[r²SCAN] (001)-oriented TiCo₂Ni surface in P4/mmm, tetragonal: surface energy = 2.68 J/m²
[r²SCAN, of the electrons alone, at long wavelengths] Ga2Th2O7 in Fd-3m: birefringence = 0.000, n = 2.117